Simulation summary

compound; symmetry; system; theory; density of states N(E) averaged over approximately EF ± 0.4 eV [states/eV per atom]
La4Pt3Zn; Pmm2; neutral La vacancy (next to 3 Pt and 4 Zn), 32-atom cell; SOGGA; 0.801